Crystal & Case & Theory & Remark & Result \\
\hline
one hydrogen atom introduced into the amorphous Ti$_{35}$Si$_{22}$N$_{43}$ structure & in one cell, at the highest saddle of the easiest endless path, with nearby atoms Si 1.63, Si 1.82, N 2.33 Å away, without zero-point energy & PBEsol on rescaled r2SCAN geometries & not checked against measurements; for H in metallic glasses such barriers are mostly above the measured ones; a learned potential made the glass & E$_{a}$,perm (per atom, vs. H$_{2}$ gas) 1.00 eV; E$_{a}$,diff 1.38 eV \\
one nitrogen atom introduced into the amorphous TaN structure & in one cell, at the highest saddle of the easiest endless path, with nearby atoms Ta 1.96, Ta 2.29, Ta 2.36 Å away, without zero-point energy & r2SCAN meta-GGA & not checked against measurements; exchange with the host's own atoms wasn't searched, and may be easier; for H in metallic glasses such barriers are mostly above the measured ones; a learned potential made the glass & E$_{a}$,perm (per atom, vs. N$_{2}$ gas) 0.84 eV \\